DFT results

AlAuMoTi in Pmmm, No. 47 | r²SCAN | Mo quadrupolar coupling constant CQ (absolute value): 3.68 MHz | highest nuclear quadrupole resonance frequency of molybdenum: 1.01 MHz | EFG Vzz (Al): -2.51 ×10²¹ V/m² | ηQ(Al): 0.08 | Al quadrupolar coupling constant CQ (absolute value): 8.89 MHz | highest nuclear quadrupole resonance frequency of aluminum: 2.66 MHz
Sc3Ru3Ge2Si in P-62m | r²SCAN | Ru quadrupolar coupling constant CQ (absolute value): 76.2 MHz | highest nuclear quadrupole resonance frequency of ruthenium: 22.5 MHz | EFG Vzz (Ge): 4.57 ×10²¹ V/m² | ηQ(Ge): 0.00 | Ge quadrupolar coupling constant CQ (absolute value): 21.7 MHz | highest nuclear quadrupole resonance frequency of germanium: 3.61 MHz
Mn2NiSb6 in P-31m | r²SCAN | Ni quadrupolar coupling constant CQ (absolute value): 11.4 MHz | highest nuclear quadrupole resonance frequency of nickel: 5.68 MHz | EFG Vzz (Sb): 15.9 ×10²¹ V/m² | ηQ(Sb): 0.31 | Sb quadrupolar coupling constant CQ (absolute value): 209 MHz | highest nuclear quadrupole resonance frequency of antimony: 61.5 MHz
Zr3Ir2AuZn3 in P-62m | r²SCAN | Zn quadrupolar coupling constant CQ (absolute value): 9.81 MHz | highest nuclear quadrupole resonance frequency of zinc: 2.78 MHz
As₂BaLaS₆ in P2₁/c, No. 14 | r2SCAN+rVV10 | La quadrupolar coupling constant CQ (absolute value): 44.1 MHz | highest nuclear quadrupole resonance frequency of lanthanum: 8.91 MHz
F₆VZn in C2/m, No. 12 | r2SCAN+U | V quadrupolar coupling constant CQ (absolute value): 13.8 MHz | highest nuclear quadrupole resonance frequency of vanadium: 2.95 MHz
CsCuFe₂I₈ in C2/m, No. 12 | r2SCAN+U+rVV10 | Cu quadrupolar coupling constant CQ (absolute value): 7.61 MHz | highest nuclear quadrupole resonance frequency of copper: 3.95 MHz | EFG Vzz (Fe): -1.57 ×10²¹ V/m² | ηQ(Fe): 0.91
Ba₄O₁₂Ta₂TiZn in P4/mmm, No. 123 | r²SCAN | Zn quadrupolar coupling constant CQ (absolute value): 4.29 MHz | highest nuclear quadrupole resonance frequency of zinc: 1.29 MHz | EFG Vzz (Ti): -1.23 ×10²¹ V/m² | ηQ(Ti): 0.00 | Ti quadrupolar coupling constant CQ (absolute value): 7.36 MHz | highest nuclear quadrupole resonance frequency of titanium: 1.58 MHz
Ir₂PdTa in P4/mmm, No. 123 | r²SCAN | Pd quadrupolar coupling constant CQ (absolute value): 35.0 MHz | highest nuclear quadrupole resonance frequency of palladium: 10.5 MHz
AtBiNa₂O₆ in P2₁/c, No. 14 | r²SCAN | Bi quadrupolar coupling constant CQ (absolute value): 42.5 MHz | highest nuclear quadrupole resonance frequency of bismuth: 6.50 MHz | EFG Vzz (At): 3.56 ×10²¹ V/m² | ηQ(At): 0.28
AuAlBi in P4/nmm | r²SCAN | Bi quadrupolar coupling constant CQ (absolute value): 191 MHz | highest nuclear quadrupole resonance frequency of bismuth: 31.9 MHz
CsLi₂Sb in Pmmn, No. 59 | r2SCAN+rVV10 | Li quadrupolar coupling constant CQ (absolute value): 0.259 MHz | highest nuclear quadrupole resonance frequency of lithium: 0.130 MHz | EFG Vzz (Sb): 6.07 ×10²¹ V/m² | ηQ(Sb): 0.49 | Sb quadrupolar coupling constant CQ (absolute value): 79.6 MHz | highest nuclear quadrupole resonance frequency of antimony: 22.9 MHz
NbO-type MoN | r²SCAN | N quadrupolar coupling constant CQ (absolute value): 0.592 MHz | highest nuclear quadrupole resonance frequency of nitrogen: 0.444 MHz
Bi₄Ca₁₂N₃S in Im3̄m, No. 229 | r2SCAN+rVV10 | N quadrupolar coupling constant CQ (absolute value): 0.958 MHz | highest nuclear quadrupole resonance frequency of nitrogen: 0.719 MHz | EFG Vzz (S): 0.00 ×10²¹ V/m²
BGaNi₅ in P4/mmm, No. 123 | r²SCAN | B quadrupolar coupling constant CQ (absolute value): 0.273 MHz | highest nuclear quadrupole resonance frequency of boron: 0.137 MHz
MoV in Cmmm, No. 65 | r²SCAN | Mo quadrupolar coupling constant CQ (absolute value): 1.41 MHz | highest nuclear quadrupole resonance frequency of molybdenum: 0.374 MHz